formula; symmetry; functional; result
TaNb14In intermetallic; P4/mmm; r²SCAN; "electrons per atom (filled shells, Ta 5d) 3.9; band centre from the Fermi level (filled shells, Ta 5d) -1.78 eV; electrons per atom (filled shells, Nb 4d) 4.2; band centre from the Fermi level (filled shells, Nb 4d) -1.75 eV; electrons per atom (filled shells, In 5s) 1.0; band centre from the Fermi level (filled shells, In 5s) -6.71 eV"
copper palladium fluoride CuPdF5; Immm; HSE; "sizes of the largest moments within atomic spheres (Cu) 0.84 μB; sizes of the largest moments within atomic spheres (Pd) 0.69 μB"
K2MnCr2Te6; C2/m; r2SCAN+rVV10; formation energy -0.7 eV/atom
sodium palladium fluoride NaPdF3; P21/m; r2SCAN + spin-orbit coupling; "valence spin splitting 0.00 meV; valence spin splitting coefficient α 0.00 eV Å; conduction spin splitting 0.00 meV; conduction spin splitting coefficient α 0.00 eV Å"